Q: What does PBEsol on HSE06 geometries give for the Ge_Si–Hᵢ center in β-Si₃N₄ (charge 0, spin 1/2, about Cs symmetry, nucleus: Si with 4 N at 1.71 to 1.74 Å, 2.91 Å from the atom with the most spin, mean of 2 alike) (remark: this charge is never the stable one)?
A: The net spin on the atom (in its Voronoi cell) is 0.003 electrons.

Q: What does r2SCAN+rVV10 give for the reaction Si-CH3 + NH3 → Si-NH2 + CH4 of one molecule with one Si-CH3 bond in organosilicate glass (SiCOH) with one methyl group to three Si (modelled as Si30C10O55H30) (at one 1.83 Å bond picked as typical, with the attacked Si bonded to 3 O and 1 C, and the leaving C to 3 H and 1 Si at angles of 110°, 111° and 111° to the bond, in the product) (remark: the glass is a bond-switching model)?
A: The distance from the attacked Si to the molecule's N is 1.69 Å.

Q: What does CCSD(T)//ωB97X-D3(BJ) give for gaseous SiF(OMe) (name: fluoro(methoxo)silicon) (remark: not checked against measurements)?
A: The vertical ionization energy is 10.20 eV and the adiabatic ionization energy is 9.54 eV.

Task: estimate the r2SCAN-D4//ωB97X-D3(BJ) result for the gas-phase formation of Ta(SiHCl₂)Cl₄ and HCl from TaCl₅ and SiH₂Cl₂ by silylation (remark: not checked against measurements).
Answer: activation enthalpy at 298 K (from separated reactants, singlet path) 138.6 kJ/mol

Task: estimate the HSE06 result for the Fe_Sn defect in rutile SnO₂ in P4₂/mnm (charge 0, spin 2, about D2h symmetry, nucleus: Fe with 6 O at 1.91 to 2.06 Å, part of the defect and with the most spin).
Answer: net spin on the atom (in its Voronoi cell) 3.759 electrons, net s spin on the atom (in its PAW sphere) 0.019 electrons, net p spin on the atom (in its PAW sphere) 0.026 electrons and net d spin on the atom (in its PAW sphere) 3.688 electrons

Q: What does harmonic transition-state theory on RPBE//rev-vdW-DF2 give for the reaction Mo(CH2CHCH2)Cp(CO)2* → Mo(cyclo[CCHCHCHCH])(CH2CHCH2)(CO)2* + H* on Mo(110) precovered with 1.1 (Cp) per nm² (slab cell with a surface area of 1.75 nm²) (remark: it may split as it lands; may be too fast, as any rise to the separated fragments isn't counted)?
A: The log10 of the forward rate constant in s⁻¹ (200 °C) is 1.3, the log10 of the forward rate constant in s⁻¹ (300 °C) is 3.3 and the log10 of the forward rate constant in s⁻¹ (400 °C) is 4.7.

Q: What does B2GP-PLYP-D3(BJ)//ωB97X-D3(BJ) give for gaseous Mo(PF3)2⁻ (doublet, anion of: bis(trifluorophosphine)molybdenum)?
A: The electronic energy of the quartet relative to the doublet is 0.46 eV.

Task: estimate the LC-ωPBE-D3(BJ)/SMD//B3LYP-D4 result for the aqueous SiF₃-OSi(OH)₂F + HF + H₃O⁺ reaction (Si–O cleavage, SiO₂ cluster model) (3 extra explicit H2O, [preassociated etchant] = 1 M, associative mechanism) (remark: this method missed its lab check).
Answer: Gibbs energy of the reactant complex relative to the separated reactants (25 °C) 26.7 kJ/mol, Gibbs energy of the first transition state relative to the separated reactants (Si-F forms and H transfer, 25 °C) 47.0 kJ/mol, Gibbs energy of the first intermediate relative to the separated reactants (adduct, 25 °C) 21.7 kJ/mol, Gibbs energy of the second transition state relative to the separated reactants (Si-O forms, 25 °C) 48.6 kJ/mol, Gibbs energy of the second intermediate relative to the separated reactants (adduct, 25 °C) 38.2 kJ/mol and Gibbs energy of the third intermediate relative to the separated reactants (adduct, 25 °C) 31.5 kJ/mol

Q: What does r2SCAN+rVV10 give for single Cr atom on S-deficient freestanding monolayer 1T-ZrS₂, with a closest pair of S atoms removed from the top and bottom surfaces (at its adsorption site) (remark: this method missed its lab check)?
A: The distance from the sheet's mid-plane is 1.75 Å.

Task: estimate the LAK on r2SCAN geometries result for an In atom (neighbours O at 2.12, 2.18, 2.22, 2.36 and 2.41 Å; H at 2.16 Å; nearest metal Ga at 2.93 Å; 2.11 Å from the defect) at an O vacancy holding one H (charge 0; as H on metal; the missing O was bonded to 1 In, 1 Ga and 2 Zn; nearest metals Zn at 1.7 Å, In at 2.1 Å, Ga at 2.3 Å, Zn at 2.4 Å and In at 3.4 Å) in InGaZnO₄ (amorphous, quench rate = 270 K/ps) (remark: a learned potential made the glass; it may ionize in a larger cell; this form is never the stable one in HSE06).
Answer: net s spin on the atom (in its PAW sphere) 0.061 electrons, net p spin on the atom (in its PAW sphere) 0.052 electrons and net d spin on the atom (in its PAW sphere) 0.005 electrons

Q: What does ωB97M-V//PBE0-D3(BJ) give for the gas-phase reaction HfCl2(OH)2 → HfCl(OH)2 + Cl (remark: not checked against measurements)?
A: The bond dissociation enthalpy at 298 K is 513.9 kJ/mol, the Gibbs energy of reaction at 298 K and 1 bar is 475 kJ/mol, the Gibbs energy of reaction at 500 K and 1 bar is 448 kJ/mol and the Gibbs energy of reaction at 700 K and 1 bar is 422 kJ/mol.

Q: What does PBEsol on r2SCAN+rVV10 geometries give for scandium replacing gallium paired with oxygen replacing nitrogen at the 180-degree domain wall on (213̄0) in wurtzite GaN (IDB*-type boundary kinked every 2½ cells, advancing by displacement of its kinks, defect in the +1 charge state occupying (0.333, 0.667, 0) and (0.333, 0.667, -0.5) of the non-polar parent structure's cell, 87 Å² of wall per defect) (remark: not checked against measurements; uncorrected for its images' field, which can attract the wall)?
A: The binding energy to the wall (positive if they attract) is 0.101 eV and the size of its energy difference between the two domains is 0.289 eV.